DFT results

- Al2BiSb in I-42d: r²SCAN + spin-orbit coupling (remark: The undoped crystal's own electrons and holes change the coefficient by 10 μV/K or more up to 10¹⁸ per cm³ at 900 K, and the second set's often at heavier doping and lower temperature too. Those values hang on the gap, and on giving electrons and holes the same relaxation time. r2SCAN usually makes a gap too narrow. HSE06 gives these bands a gap of 0.86 eV) σ/τ (undoped, 600 K) 0.0028 ×10¹⁸ per Ω m s, σ/τ (undoped, 900 K) 0.072 ×10¹⁸ per Ω m s
- potassium copper telluride KCuTe in P6_3/mmc: r²SCAN+rVV10 shortest Cu–Te bond length 2.55 Å, shortest K–Cu bond length 3.55 Å